Computed values

Within LAK on r²SCAN geometries, 4H-SiC (space group P6₃mc) in which V replaces 2.78% of the Si atoms (1.3×10²¹ cm⁻³) (neutral dopant in a periodic supercell, quasi-cubic site with 4 C neighbors, undoped r2SCAN lattice parameters, C_s site symmetry, without SOC) (remark: not checked against measurements; another form is close in energy, and other methods may prefer it) is found to have an ε̄_d(min) − E_V of the V d level in the conduction band, minority spin of 3.37 eV, a minority-spin V d conduction-band level bottom above the VBM of 2.64 eV, a maximum energy of the minority-spin V d level within the conduction band above the VBM of 4.16 eV, an occupation of the minority-spin V d state in the CB of 0.0 % and a V-projected weight of the minority-spin V d level within the conduction band of 63 %.